{"compound": "NiGaSe₂", "space_group": "P-4m2", "system": "external pressure of 3 GPa", "method": "r²SCAN", "average DOS within approximately ±0.2 eV of the Fermi level [states/eV per atom]": 0.643, "mean Fermi velocity ⟨vF⟩ [10⁵ m/s]": 3.026}
{"compound": "Pd₃ZrSSe₄", "space_group": "P3m1", "method": "r2SCAN+rVV10", "average DOS within approximately ±0.2 eV of the Fermi level [states/eV per atom]": 0.577}
{"compound": "Lu₄SbSe₃", "space_group": "I4/mmm", "method": "mBEEF", "average DOS within approximately ±0.2 eV of the Fermi level [states/eV per atom]": 0.431}
{"compound": "Rb3OsO4", "space_group": "I4/mmm", "method": "MACE-MPA-0 (machine-learned potential)", "heat of formation [eV atom⁻¹]": -1.48}
{"compound": "Li₁₄P₂N₆O₃", "space_group": "P-3", "system": "+2.4% biaxial (0001) strain at constant perpendicular cell length", "method": "r²SCAN", "strain energy [meV atom⁻¹]": 5.709, "average in-plane stress (σxx + σyy)/2 (tensile > 0) [GPa]": 5.181}
{"compound": "La₆PAs₅", "space_group": "C2/m", "system": "[001]–[010] shear strain: +3%", "method": "PET-MAD-S 1.6 (machine-learned potential)", "strain energy [meV atom⁻¹]": 3.779, "tangential stress [GPa]": 1.375}
{"compound": "SrSc2O4", "space_group": "Ama2", "method": "HSE", "computed min. direct gap [eV]": 5.078, "hole effective mass (harmonic mean over directions) [m_0]": 3.858}
{"compound": "MgBe₃Ge₄P₈", "space_group": "C2", "method": "GGA-PBEsol", "hole effective mass (harmonic mean over directions) [m_0]": 0.301}
{"compound": "In4AlP4As", "space_group": "R3m", "system": "+2% biaxial strain in the (11-20) plane", "method": "GFN1-xTB (tight binding)", "average volume per atom [Å³/atom]": 26.2}
{"compound": "C₁₈Br₂F₁₀N₂S₂", "space_group": "P2₁/c", "system": "external pressure of 8 GPa", "method": "HSE12", "computed band gap [eV]": 2.77}
{"compound": "CsRbHgTe", "space_group": "P4/nmm", "method": "GW (G₀W₀@r2SCAN)", "computed band gap [eV]": 2.99}
{"compound": "CsCuF₄", "space_group": "P4/mmm", "method": "SevenNet-0 (machine-learned potential)", "C44 [GPa]": 14.51, "ν (Hill average)": 0.295, "longitudinal sound speed in the polycrystalline material [km s⁻¹]": 4.019, "speed of sound (shear waves, polycrystal) [km s⁻¹]": 2.167, "Debye temperature from elastic constants [K]": 283.3}
{"compound": "Mo₃Rh₄Ni", "space_group": "Cmm2", "method": "GGA-PBEsol", "Debye temperature from elastic constants [K]": 435.7}
{"compound": "SrIr₂P₂", "space_group": "I4/mmm", "system": "uniaxially strained by +3% along [110]", "method": "HSE", "average DOS within approximately ±0.2 eV of the Fermi level [states/eV per atom]": 0.329, "strain energy [meV atom⁻¹]": 14.87, "uniaxial stress (+ tensile, − compressive) [GPa]": 8.296}
{"compound": "ScCl3", "space_group": "P21/c", "system": "at 8 GPa", "method": "DD-r2SCANH", "computed band gap [eV]": 4.55}
{"compound": "Ag₂Al", "space_group": "Cmmm", "system": "uniaxially strained by +0.5% along [010]", "method": "rMS-RPBEl", "average DOS within approximately ±0.2 eV of the Fermi level [states/eV per atom]": 0.254}